Computed values

At the r2SCAN meta-GGA level, Si: the Si(001) surface with 2 F and 1 O added, structure 51a699 shows an energy relative to the initial configuration of -4.98 eV.